hexagonal Hf3NiRhPdAl3 [P-6] | r2SCAN meta-GGA | bandgap calculated with spin–orbit coupling (SOC) 0.00 eV
AgCuSe [C2/m] | r2SCAN meta-GGA | incompressibility 32 GPa
Sc2MgAu [P4/mmm] | r2SCAN meta-GGA | real part of the relative permittivity at 633 nm -3.7 | imaginary permittivity ε″ at 633 nm 13
monoclinic La6Ge2AsSe3 [C2/m] | r2SCAN+rVV10 | Vzz(Ge) 0.92 ×10²¹ V/m² | electric field gradient asymmetry η at the germanium nucleus 0.33 | magnitude of e²qQ/h at the Ge site 4.38 MHz | highest Ge NQR frequency 0.724 MHz | Vzz(As) 1.65 ×10²¹ V/m² | electric field gradient asymmetry η at the arsenic nucleus 0.58
orthorhombic Ba2CdSe3 [Pnma] | r2SCAN+rVV10 | per-atom electron population of the occupied Ba(5p) states 6.0 | centroid of the occupied Ba 5p PDOS (E_VBM = 0) -12.32 eV | per-atom electron population of the occupied Cd(4d) states 10 | centroid of the occupied Cd 4d PDOS (E_VBM = 0) -7.96 eV | per-atom electron population of the occupied Se(4p) states 5.3 | centroid of the occupied Se 4p PDOS (E_VBM = 0) -1.39 eV
TbAuGe [P63mc] | r2SCAN meta-GGA | L* 84 | CIELAB a* -4 | color parameter b* 5 | C* 7
orthorhombic CsCe2Te6 [Amm2] | r2SCAN+rVV10 | per-atom electron population of the occupied Cs(5p) states 6.0 | EF-referenced center of mass of the occupied Cs 5p partial DOS -8.91 eV | per-atom electron population of the occupied Ce(5d) states 2.2 | per-atom electron population of the occupied Ce(4f) states 1.1 | EF-referenced center of mass of the occupied Ce 4f partial DOS -0.78 eV | per-atom electron population of the occupied Te(5s) states 1.8
hexagonal GdPtP [P-6m2] | r2SCAN meta-GGA | volume per atom 19.4 Å^3/atom
orthorhombic Zr3TiIn [Cmcm] | r2SCAN meta-GGA | incompressibility 99 GPa
rhombohedral Mn4GeS8 [R-3m] | r2SCAN meta-GGA | DOS at the Fermi level 0.39 per eV per atom
orthorhombic Al8SiO14 [Pmc21] | r2SCAN meta-GGA | stiffness matrix element C44 65.6 GPa | stiffness matrix element C55 70.1 GPa | stiffness matrix element C66 91.6 GPa
orthorhombic SrLa2Ag2 [Cmcm] | r2SCAN meta-GGA | Sr 4d partial density of states at the Fermi level per eV per Sr atom 0.69 | La 5d partial density of states at the Fermi level per eV per La atom 1.35 | La 4f partial density of states at the Fermi level per eV per La atom 0.13 | Ag 4d partial density of states at the Fermi level per eV per Ag atom 0.068
tetragonal La4Ga2C [I4/mmm] | r2SCAN meta-GGA | volume per atom 29.3 Å^3/atom
monoclinic TlCuScCl6 [C2] | r2SCAN+rVV10 | ΔEf -1.63 eV/atom
Ca3PtGa3Ge2 [P-62m] | r2SCAN meta-GGA | Pt–Ga nearest-neighbor distance 2.70 angstrom | Ga–Ge nearest-neighbor distance 2.74 angstrom | Ca–Pt nearest-neighbor distance 2.94 angstrom
AgGa2 [P-3m1] | r2SCAN meta-GGA | Ag 4d partial density of states at the Fermi level per eV per Ag atom 0.047 | Ga 4s partial density of states at the Fermi level per eV per Ga atom 0.076 | Ga 4p partial density of states at the Fermi level per eV per Ga atom 0.25
FePd3 [Imm2] | r2SCAN meta-GGA | ωp 5.42 eV | vF,rms 5.79 ×10⁵ m/s | ρ0 × λ 11.7 ×10⁻¹⁶ Ω m² | minimum plasma frequency 4.75 eV | maximum plasma energy ħω_p 6.17 eV | ρ0λ along the best axis 8.37 ×10⁻¹⁶ Ω m²
orthorhombic Ba3Al2N4 [Pnna] | r2SCAN meta-GGA | energy separation between the two highest valence bands 0.00 eV
orthorhombic CaCrO4 [Cmcm] | r2SCAN meta-GGA | stiffness matrix element C11 118 GPa | stiffness matrix element C12 29.6 GPa | stiffness matrix element C13 17.4 GPa | stiffness matrix element C22 129 GPa | stiffness matrix element C23 36.8 GPa | stiffness matrix element C33 154 GPa
hexagonal CeI2F [P63/mmc] | HSE06 hybrid DFT | computed minimum vertical gap between the valence and conduction bands 3.57 eV
Pd7Ge2Sb [I4/mmm] | r2SCAN meta-GGA | spectral reflectance R(λ) at 450 nm 51 % | spectral reflectance R(λ) at 550 nm 59 % | spectral reflectance R(λ) at 633 nm 56 % | spectral reflectance R(λ) at 650 nm 56 %
orthorhombic LaAg7Ga5 [Imm2] | r2SCAN meta-GGA | imaginary dielectric function ε2 (interband only) at 3 eV 9.8 | imaginary dielectric function ε2 (interband only) at 5 eV 5.1
monoclinic La2Mg3Ag2 [C2/m] | r2SCAN meta-GGA | volume per atom 26.3 Å^3/atom
CsSrCrF6 [Imma] | r2SCAN+U | m*_DOS (electrons) 5.9 mₑ | electron effective density of states (Nc) at 300 K 3.6e+20 per cm³ | splitting between the lowest CB and the next like-spin CB 0.84 eV | hole DOS mass mdh 22 mₑ | VB effective density of states at 300 K 2.7e+21 per cm³ | E(VB) − E(VB−1) in the spin channel of the valence-band maximum 0.29 eV
monoclinic Rb2ZnAsH [P21/m] | r2SCAN+rVV10 | per-atom electron population of the occupied Rb(4p) states 6.0 | centroid of the occupied Rb 4p PDOS (E_VBM = 0) -11.63 eV | per-atom electron population of the occupied Zn(3d) states 10 | centroid of the occupied Zn 3d PDOS (E_VBM = 0) -6.59 eV | per-atom electron population of the occupied As(4s) states 1.8 | centroid of the occupied As 4s PDOS (E_VBM = 0) -9.32 eV
triclinic ZnIn2Te2Se2 [P1] | r2SCAN+rVV10 | stiffness matrix element C11 47.3 GPa | stiffness matrix element C12 29.2 GPa | stiffness matrix element C13 27.2 GPa | stiffness matrix element C22 50.3 GPa | stiffness matrix element C23 26.6 GPa | stiffness matrix element C33 51.0 GPa
trigonal TlCaMoCl6 [P-31c] | r2SCAN+U+rVV10 | effective mass of conduction electrons within the a–b plane 4.2 mₑ | electron effective mass along c 5.4 mₑ
SrZn2GaAl [I4mm] | r2SCAN meta-GGA | mean atoms-in-molecules (AIM) charge on Sr 1.35 e | mean atoms-in-molecules (AIM) charge on Zn -0.51 e | mean atoms-in-molecules (AIM) charge on Ga -0.85 e | mean atoms-in-molecules (AIM) charge on Al 0.52 e
LiTlBaCl4 [P21/m] | r2SCAN+rVV10 | Vzz(Ba) 6.19 ×10²¹ V/m² | electric field gradient asymmetry η at the barium nucleus 0.96 | magnitude of e²qQ/h at the Ba site 35.3 MHz | highest Ba NQR frequency 20.2 MHz
orthorhombic La3Sb2S [Fddd], 121Sb Mössbauer resonance | r2SCAN+rVV10 | average isomer shift relative to InSb 1.09 mm/s
tetragonal Ba2BiCuO6 [I4/mmm] | HSE06 hybrid DFT | computed band gap Eg 0.86 eV
Y2Rh5P2 [P4/mmm] | r2SCAN meta-GGA | imaginary dielectric function ε2 (interband only) at 3 eV 12 | imaginary dielectric function ε2 (interband only) at 5 eV 6.8